Computed values

r2SCAN+rVV10 gives an unsaturated bond on a Si atom bonded to three O atoms, close to the interface of SiO₂ on Si(110) (4.3 Å into the amorphous SiO2 from interface 2, total charge 0, reaction: Si-H + HF → Si-F + H2) (remark: one path at one site in one model; the reactants have a lower arrangement; not checked against measurements) a forward barrier of 1.24 eV and a reaction energy (final less initial state) of -1.33 eV.